{"formula": "antifluorite dimagnesium carbide", "xc": "HSE", "bulk modulus B0 [GPa]": 100, "measured": "bulk modulus 87 GPa (cubic)"}
{"formula": "Y3Sc2InN6", "sg": "C2/m", "xc": "PET-OMat-S (machine-learned potential)", "bulk modulus B0 [GPa]": 165}